DFT results

[HSE06 ΔSCF on r²SCAN geometries] a-InGaZnO (In:Ga:Zn = 3:1:1), In atom (with a share of the trapped electrons; neighbours O at 2.12, 2.17 and 2.33 Å; nearest metal Zn at 2.62 Å; 2.9 Å from the defect) at interstitial H (charge -1; as a hydroxyl; nearest metals Zn at 2.5 Å, Ga at 2.7 Å, In at 2.7 Å, Zn at 2.7 Å and In at 2.9 Å) (remark: not checked against measurements; a learned potential made the glass; it may ionize in a larger cell; metals trap two of the electrons, and in HSE06 such forms are almost never as stable as charge +1; without the cell's charged background, about 0.2 eV higher per unit of positive charge): In 3d core-level shift (CLS) from the mean In binding energy in the pristine film = -0.68 eV
[LAK ΔSCF on r²SCAN geometries] a-InGaZnO (In:Ga:Zn = 3:2:1), In atom (neighbours O at 2.13, 2.17, 2.17 and 2.22 Å; H at 1.79 Å; nearest metal In at 3.25 Å; 1.79 Å from the defect) at an O vacancy holding one H (charge -1; as H on metal; the missing O was bonded to 2 In, 1 Ga and 1 Zn; nearest metals Ga at 2.1 Å, In at 2.1 Å, Zn at 2.5 Å, In at 2.5 Å and In at 3.6 Å) (remark: not checked against measurements; a learned potential made the glass; metals trap two of the electrons, and in HSE06 such forms are almost never as stable as charge +1; includes a lasting rearrangement of the glass; without the cell's charged background, about 0.2 eV higher per unit of positive charge): In 3d core-level shift (CLS) from the mean In binding energy in the pristine film = -0.26 eV
[LAK ΔSCF on r²SCAN geometries] amorphous InGaZnO4 with a low mass density of 4.75 g cm⁻³, In atom (with a share of the trapped electrons; neighbours O at 2.12, 2.13, 2.25, 2.28 and 2.37 Å; nearest metal In at 2.80 Å; 2.38 Å from the defect) at an O vacancy with one H 3.0 Å away (charge -1; as H on metal; the missing O was bonded to 2 In and 1 Zn; the metals nearest to the vacant site are In at 1.4 Å, In at 2.4 Å, Zn at 2.6 Å, Ga at 3.1 Å and In at 3.7 Å) (remark: not checked against measurements; a learned potential made the glass; metals trap two of the electrons, and in HSE06 such forms are almost never as stable as charge +1; without the cell's charged background, about 0.2 eV higher per unit of positive charge): In 3d core-level shift (CLS) from the mean In binding energy in the pristine film = -0.29 eV
[r²SCAN ΔSCF] amorphous In-Ga-Zn oxide (In:Ga:Zn = 2:1:1), In atom (with a share of the trapped electrons; neighbours O at 2.13, 2.16, 2.24 and 2.28 Å; nearest metal Zn at 2.85 Å; 1.81 Å from the defect) at an O vacancy (charge 0; the missing O was bonded to 3 In and 1 Zn; nearest metals In at 1.8 Å, Zn at 2.1 Å, In at 2.3 Å, In at 2.3 Å and Ga at 3.3 Å) (remark: not checked against measurements; a learned potential made the glass): In 3d core-level shift (CLS) from the mean In binding energy in the pristine film = -0.34 eV
[LAK ΔSCF on r²SCAN geometries] a-InGaZnO (In:Ga:Zn = 2:3:1), In atom (neighbours O at 2.05, 2.06, 2.14, 2.24, 2.48 and 2.55 Å; nearest metal Ga at 3.05 Å; 2.73 Å from the defect) at interstitial H (charge +1; as a hydroxyl; nearest metals Zn at 2.3 Å, Ga at 2.6 Å, In at 2.6 Å, In at 2.7 Å and Ga at 2.9 Å) (remark: not checked against measurements; a learned potential made the glass; without the cell's charged background, about 0.2 eV higher per unit of positive charge): In 3d core-level shift (CLS) from the mean In binding energy in the pristine film = 0.21 eV
[LAK ΔSCF on r²SCAN geometries] amorphous In-Ga-O with In:Ga = 3:1, In atom (with a share of the trapped electrons; neighbours O at 2.12, 2.15, 2.19 and 2.23 Å; nearest metal In at 2.91 Å; 5.06 Å from the defect) at an O vacancy holding one H (charge -1; as H on metal; the missing O was bonded to 3 In and 1 Ga; nearest metals In at 1.9 Å, In at 2.0 Å, Ga at 2.1 Å, In at 2.7 Å and Ga at 3.7 Å) (remark: not checked against measurements; a learned potential made the glass; it may ionize in a larger cell; metals trap two of the electrons, and in HSE06 such forms are almost never as stable as charge +1; without the cell's charged background, about 0.2 eV higher per unit of positive charge): In 3d core-level shift (CLS) from the mean In binding energy in the pristine film = -0.30 eV
[LAK ΔSCF on r²SCAN geometries] amorphous In-Zn oxide (In:Zn = 1:2), In atom (with a share of the trapped electrons; neighbours O at 2.06, 2.18 and 2.23 Å; nearest metal Zn at 2.64 Å; 1.6 Å from the defect) at an O vacancy with one H 4.2 Å away (charge -1; as H on metal; the missing O was bonded to 2 In and 2 Zn; the metals nearest to the vacant site are In at 1.6 Å, Zn at 2.0 Å, Zn at 2.5 Å, In at 3.1 Å and Zn at 3.3 Å) (remark: not checked against measurements; a learned potential made the glass; it may ionize in a larger cell; metals trap two of the electrons, and in HSE06 such forms are almost never as stable as charge +1; without the cell's charged background, about 0.2 eV higher per unit of positive charge): In 3d core-level shift (CLS) from the mean In binding energy in the pristine film = -0.48 eV
[r²SCAN ΔSCF] a-InGaZnO (In:Ga:Zn = 10:1:1), In atom (neighbours O at 2.09, 2.17, 2.19 and 2.22 Å; H at 1.74 Å; nearest metal In at 3.27 Å; 1.74 Å from the defect) at interstitial H (charge -1; as H on metal; nearest metals In at 1.7 Å, In at 2.0 Å, In at 3.1 Å, In at 3.5 Å and Ga at 3.7 Å) (remark: not checked against measurements; a learned potential made the glass; usually not the lowest form at this charge; without the cell's charged background, about 0.2 eV higher per unit of positive charge): In 3d core-level shift (CLS) from the mean In binding energy in the pristine film = -0.05 eV
[PBEsol ΔSCF on HSE06 geometries] amorphous Al2O3 on amorphous InGaZnO4, In atom (bonded to 6 O at 2.08 to 2.41 Å; 2.8 Å from the defect's centre; 0.7 Å into the amorphous InGaZnO4 from the interface) at an O vacancy with added N (charge +5; 1.9 Å into the amorphous InGaZnO4 from the interface) in a stack (remark: atoms' shifts narrowly missed their lab check; one small model of the interface; includes a wider rearrangement of the stack; an unsure alignment; atoms move off their sites; the passivant doesn't stay bonded at the defect): In 3d binding energy shift with respect to the same atom without the defect = 1.03 eV, initial-state part of the defect-induced In 3d BE shift (same atom, with vs. without the defect) = 1.14 eV, final-state relaxation contribution to the In 3d BE shift vs. the same atom with no defect = -0.11 eV
[LAK ΔSCF on r²SCAN geometries] amorphous In-Zn-O with In:Zn = 2:1, In atom (neighbours O at 2.05, 2.05, 2.12, 2.16 and 2.31 Å; nearest metal Zn at 2.89 Å; 2.26 Å from the defect) at an O vacancy (charge +2; the missing O was bonded to 3 In and 1 Zn; nearest metals In at 2.3 Å, Zn at 2.4 Å, In at 2.7 Å, In at 2.8 Å and In at 3.0 Å) (remark: not checked against measurements; a learned potential made the glass; includes a lasting rearrangement of the glass; without the cell's charged background, about 0.2 eV higher per unit of positive charge): In 3d core-level shift (CLS) from the mean In binding energy in the pristine film = 0.33 eV
[HSE06 ΔSCF] amorphous HfO2/amorphous In2O3 heterostructure, In atom (bonded to 5 O at 2.06 to 2.19 Å; 3.3 Å from the defect's centre; 1.3 Å into the amorphous In2O3 from the interface) at an O vacancy with 2 La in place of 2 Hf beside it (charge 0; 1.6 Å into the amorphous HfO2 from the interface) in a stack (remark: atoms' shifts narrowly missed their lab check; one small model of the interface; includes a wider rearrangement of the stack): In 3d binding energy shift with respect to the same atom without the defect = 0.30 eV
[LAK ΔSCF on r²SCAN geometries] a-InGaZnO (In:Ga:Zn = 5:1:6), In atom (with a share of the trapped electrons; neighbours O at 2.13, 2.24, 2.32 and 2.38 Å; nearest metal In at 2.84 Å; 3.28 Å from the defect) at interstitial H (charge -1; as a hydroxyl; nearest metals In at 2.7 Å, Zn at 2.7 Å, Ga at 2.8 Å, Zn at 2.8 Å and Zn at 3.3 Å) (remark: not checked against measurements; a learned potential made the glass; it may ionize in a larger cell; metals trap two of the electrons, and in HSE06 such forms are almost never as stable as charge +1; without the cell's charged background, about 0.2 eV higher per unit of positive charge): In 3d core-level shift (CLS) from the mean In binding energy in the pristine film = -0.47 eV
[LAK ΔSCF on r²SCAN geometries] amorphous In2O3 (a-In2O3), In atom (neighbours O at 2.00, 2.05, 2.07 and 2.19 Å; nearest metal In at 3.13 Å; 2.56 Å from the defect) at an O vacancy (charge +2; the missing O was bonded to 4 In; nearest metals In at 2.2 Å, In at 2.6 Å, In at 2.7 Å, In at 2.8 Å and In at 3.6 Å) (remark: not checked against measurements; a learned potential made the glass; includes a lasting rearrangement of the glass; without the cell's charged background, about 0.2 eV higher per unit of positive charge): In 3d core-level shift (CLS) from the mean In binding energy in the pristine film = 0.33 eV
[HSE06 ΔSCF on r²SCAN geometries] amorphous In-Zn-O with In:Zn = 5:1, In atom (with a share of the trapped electrons; neighbours O at 2.12, 2.14, 2.17 and 2.19 Å; nearest metal In at 3.05 Å; 2.12 Å from the defect) at an O vacancy (charge 0; the missing O was bonded to 2 In and 1 Zn; nearest metals In at 1.2 Å, In at 2.1 Å, Zn at 2.2 Å, Zn at 3.1 Å and In at 3.4 Å) (remark: not checked against measurements; a learned potential made the glass): In 3d core-level shift (CLS) from the mean In binding energy in the pristine film = -0.18 eV
[HSE06 ΔSCF] amorphous HfO2/amorphous In3GaZn2O8 heterostructure, In atom (bonded to 5 O at 2.09 to 2.25 Å; 2.4 Å from the defect's centre; 0.5 Å into the amorphous In3GaZn2O8 from the interface) at an O vacancy with added 2 H (charge +4; 2.1 Å into the amorphous In3GaZn2O8 from the interface) in a stack (remark: atoms' shifts narrowly missed their lab check; one small model of the interface; includes a wider rearrangement of the stack; the passivant doesn't stay bonded at the defect): In 3d binding energy shift with respect to the same atom without the defect = 1.43 eV
[HSE06 ΔSCF on r²SCAN geometries] amorphous In-Ga-Zn oxide (In:Ga:Zn = 2:1:2), In atom (neighbours O at 2.03, 2.12, 2.27, 2.34 and 2.53 Å; H at 1.80 Å; nearest metal Ga at 3.08 Å; 1.8 Å from the defect) at an O vacancy with one H 3.5 Å away (charge -1; as H on metal; the missing O was bonded to 2 In and 1 Zn; the metals nearest to the vacant site are In at 1.6 Å, Zn at 1.7 Å, Zn at 1.8 Å, In at 3.6 Å and Zn at 4.0 Å) (remark: not checked against measurements; a learned potential made the glass; metals trap two of the electrons, and in HSE06 such forms are almost never as stable as charge +1; without the cell's charged background, about 0.2 eV higher per unit of positive charge): In 3d core-level shift (CLS) from the mean In binding energy in the pristine film = 0.13 eV